baddeleyite-type hafnia, Al–Ti complex (Al(Hf)–Ti(Hf)), charge 0, spin 1/2, about C1 symmetry, nucleus: Al with 6 O at 1.85 to 2.10 Å, part of the defect, 2.1 Å from the atom with the most spin / PBEsol on HSE06 geometries (remark: a lower, rearranged state exists) / ²⁷Al CQ 5.56 MHz / site spin magnetisation (Voronoi-cell integration) -0.006 electrons